When the etch step (*Si)SiBr3 + HF(g) + H2O(g) → *SiH + H2O(g) + SiBr3F(g) (HF breaking the last Si-Si back bond, with H2O as the proton's relay) on Si(111), with one H on each top Si atom (1.15 nm² cell) is calculated with HSE06-D3(BJ)//r2SCAN+rVV10 (remark: r2SCAN+rVV10 missed its lab check on barriers; a higher saddle may lie on the way; the saddle covers only a later part of the step; the saddle covers only part of the step), the activation energy of the reverse reaction, measured from the adsorbed products is 2.42 eV. We ran r2SCAN+rVV10 on the etch step (*O)3Ti(OH) + HCl(g) → (*O)3TiCl + H2O(g) (HCl replacing OH; Ti in place of the reacting Si atom) on α-cristobalite SiO2(101) with 4.9 single silanols per nm² (1.63 nm² cell) (remark: this method missed its lab check on barriers; a higher saddle may lie on the way; the saddle covers only a later part of the step; the saddle covers only part of the step) and found that its activation energy of the reverse reaction starting from the adsorbed products is 0.25 eV.